First-principles data

formula  symmetry  theory  result
Zn2HgSeTe2  Cm  MACE-MPA-0 (machine-learned potential)  heat of formation -0.43 eV per atom
trigonal YAl2S3  P-3m1, trigonal  GGA-PBEsol  softest optical mode frequency at q = 0 (negative if unstable) 126.7 cm-1